First-principles data

1. PdCs2F4 (No. 136): r²SCAN+rVV10 decomposition energy (negative if stable) 16 meV atom⁻¹
2. AsBrCl7 (P-1): r²SCAN+rVV10 mean atomic volume 28.9 Å³ per atom
3. Fe5GeB2 (No. 140): r2SCAN magnetization M 1.46 μB per atom
4. GaCoPt2 (No. 139): r2SCAN calculated density 15.44 g/cm^3, decomposition energy (negative if stable) 2 meV atom⁻¹, cohesive energy per atom 5.18 eV per atom, DOS(EF) 0.25 per eV per atom
5. CoThI4Br2 (C2/m): r²SCAN+U magnetization M 0.00 μB per atom
6. Cu(BF4)F2 (C2/m): r2SCAN calculated density 3.26 g/cm^3, decomposition energy (negative if stable) 25 meV atom⁻¹, cohesive energy per atom 4.22 eV per atom
7. TlCsSe (No. 12): r²SCAN+rVV10 magnetization M 0.00 μB per atom
8. BaZrB2O6 (No. 167): HSE06 computed band gap 6.15 eV
9. MgRb2H4 (No. 62): r2SCAN computed Eg (direct) 4.46 eV
10. ZnBaPH (No. 129): r2SCAN calculated density 4.82 g/cm^3, decomposition energy (negative if stable) 60 meV atom⁻¹, cohesive energy per atom 3.09 eV per atom
11. Hf3Ge2O10 (No. 1), spin polarisation off: PBE formation energy -2.61 eV per atom
12. Fe3B (No. 63): r2SCAN mean atomic volume 9.9 Å³ per atom
13. ordered Mg0.8Cd0.2Te (No. 160): HSE06 computed band gap 2.55 eV
14. Mn(HCO2)2 (No. 14): r²SCAN+U+rVV10 calculated density 2.61 g/cm^3, decomposition energy (negative if stable) 164 meV atom⁻¹
15. TiNa2F6 (No. 163): r2SCAN computed Eg (direct) 5.50 eV
16. Nb6RhAu (Pm-3): PBE magnetization M 0.00 μB per atom
17. TaThN3 (No. 221): r2SCAN modulus of elasticity in shear 151 GPa, Young's modulus E 379 GPa
18. TcO(SO4)·H2O (No. 5): r2SCAN mean atomic volume 11.4 Å³ per atom
19. Ni7O8 (No. 225), gap: HSE06, wavelength: 589, thickness: 500: r²SCAN+U computed EP at the smallest direct gap 0.00 eV
20. Cu3MnMg2 (No. 160): r2SCAN calculated density 5.46 g/cm^3, cohesive energy per atom 3.05 eV per atom, DOS(EF) 0.339 per eV per atom
21. TcK2OF4 (No. 123): HSE06 computed Eg (direct) 3.31 eV, calculated density 3.16 g/cm^3
22. Pa8Ni6In (R-3): r2SCAN magnetization M 0.00 μB per atom
23. BeLi2Ge (No. 216): r2SCAN magnetization M 0.00 μB per atom
24. IrNaRb2Br6 (No. 225), spin polarisation off: r2SCAN bulk elastic modulus 22 GPa